Calculated properties

a mean-field microkinetic model on r2SCAN+rVV10//rev-vdW-DF2 (worse than guessing on published processes) gives thermal ALD of TiN on N/Ti-terminated TiN(100) from Ti(N(CH3)2)3Cp, then NH3 (doses: 10 Pa for 2 s then 100 Pa for 10 s, with 5 s purges) (remark: this model missed its lab check; the model lacks some of a nitride's states, so a lack of growth may be false; growth from the precursor alone may be false; the model has no sink for the precursor's carbon, so any that stays limits growth; no growth of TiN; that may be false, as this functional puts deposition too far uphill) a net number of N atoms deposited per unit area per cycle at 100 °C of 0.00 atoms/nm², a net number of Ti atoms deposited per unit area per cycle at 100 °C of 0.00 atoms/nm², a net number of N atoms deposited per unit area per cycle at 200 °C of 0.00 atoms/nm² and a net number of Ti atoms deposited per unit area per cycle at 200 °C of 0.00 atoms/nm².
DFT-r2SCAN predicts that interstitial S in TaSi2 (tantalum disilicide) (P6_222) (S_Si plus the kicked-out Si atom, p_H2S = p_H2 = 1 bar, competing compounds not considered) (remark: not checked against measurements) has a log₁₀ solubility of S (S/host atomic ratio) at 100 °C of -75.6, a log₁₀ solubility of S (S/host atomic ratio) at 400 °C of -43.0 and a log₁₀ solubility of S (S/host atomic ratio) at 800 °C of -27.7.
RPBE//r2SCAN+rVV10 predicts that the reaction WF6 → WF5* + F* (dissociative adsorption) on adsorbate-free Re(0001) (1.05 nm² simulation cell) (remark: r2SCAN+rVV10 missed its lab check on barriers; a barrierless path may exist; a higher saddle may lie on the way; the saddle covers only a later part of the step; the saddle covers only part of the step) has a reverse activation energy of 0.46 eV.
HISS gives a complex of a Ti atom occupying a Hf lattice site and interstitial Li in monoclinic hafnium(IV) oxide (M_tot = 0 μ_B at q = +1, M_tot = 1 μ_B at q = 0) (remark: the host also self-traps holes; such values missed their lab check) a vertical transition energy for radiative hole capture, initial charge state 0 of 2.42 eV and a vertical valence-band-to-defect transition energy, initial charge +1 of 4.79 eV.
BEEF-vdW on rev-vdW-DF2 geometries gives an ordered monolayer of the amine C12H27N (R-NH2 → RNH2*, R = dodecyl) on unpassivated (10-10) face of wurtzite ZnO (grafting density 2.98 molecules/nm², 1 per simulation cell) (remark: not checked against measurements) a reaction energy per molecule relative to the uncoated surface and gas-phase molecules (negative = favorable) of -1.92 eV.
HISS gives a Ni atom occupying a Ti lattice site in anatase titanium(IV) oxide (M_tot = 2 μ_B at q = +2, M_tot = 1 μ_B at q = +1) (remark: the same atoms are lower as another defect; such values missed their lab check) a PL FWHM (0 K, electron capture, initial charge +2) of 0.56 eV.
harmonic transition-state theory on optB88-vdW//rev-vdW-DF2 predicts that the reaction AlCpCl* → Al(Cp)* + Cl* on Al/Ir-terminated IrAl(110) (remark: the same calculation in rev-vdW-DF2 missed its lab check on barriers; an adsorbate's ring lies on the surface, and has nearly left its metal) has a 200 °C forward rate constant, log10(k/s⁻¹) of 4.2, a 300 °C forward rate constant, log10(k/s⁻¹) of 6.0 and a 400 °C forward rate constant, log10(k/s⁻¹) of 7.3.
r2SCAN+rVV10 gives a bilayer of GaSe-type Ga2SSe (Se-Ga-Ga-S from the bottom) on GaS in AbbA BaaB stacking (bottom-up stacking notation, uppercase anions, strained into a commensurate 1×1 cell) (remark: not checked against measurements) an interlayer separation measured between the facing planes of atoms of 3.277 angstrom, a potential step (top vacuum minus bottom vacuum) of -207.1 mV, an interlayer shear mode (SM) frequency for rigid layers of 14.6 cm⁻¹, a layer-breathing mode (LBM) frequency for rigid layers of 29.1 cm⁻¹ and an electron transfer from the bottom layer to the top layer of -0.23 ×10¹² cm⁻².
rev-vdW-DF2//r2SCAN+rVV10 gives Sn(NMe2)4 adsorbed on Si(100)-(2×1), with one NH2 and one H on each dimer, and every NH2 on the same side of the row (coverage 0.85 per nm², intact) (remark: not checked against measurements) an adsorbate binding energy Eb (more negative = stronger binding) of -0.75 eV.
a collision-limit estimate on CCSD(T)//PBE0-D3(BJ) predicts that the gas-phase reaction Hf(NMe2)3(O2CH) → Hf(NMe2)3 + O2CH (remark: not checked against measurements; a large T1 diagnostic; the program warned about an electronic state) has a log10 of an upper bound on the high-pressure rate constant in s⁻¹ at 200 °C of -44.9, a log10 of an upper bound on the high-pressure rate constant in s⁻¹ at 300 °C of -33.7 and a log10 of an upper bound on the high-pressure rate constant in s⁻¹ at 400 °C of -25.8.
rev-vdW-DF2 predicts that subsurface interstitial Cl under the Al-terminated γ-TiAl(110) surface (indices of the four-atom cell, 1.5 Cl atoms/nm², most stable site up to 2.15 Å deep) (remark: this method missed its lab check on pure metals; metastable, as a structure with a displaced host atom lies lower) has an energy change on inserting one Cl atom into the solid from gaseous HCl with evolution of ½ H2 gas (negative if energy is released) of 2.35 eV and an energy with respect to surface-adsorbed Cl of 3.72 eV.
CCSD(T)//ωB97X-D3(BJ) gives the gas-phase dissociation CuCp(OH) → CuCp + OH (remark: not checked against measurements) a bond dissociation energy (BDE) at 0 K of 2.87 eV.